NaRa2O6Cl (Fm-3m)
functional: r²SCAN+D3(BJ)
formation energy: -1.38 eV per atom